How well do first-principles methods describe Xe (Fm-3m)?

Lattice constant a: calculated: HSE06+D3 6.604 Å | expt.: 6.35 Å (fcc (Cu type), solid below -111.76 C); 6.24 Å (fcc, 88 K)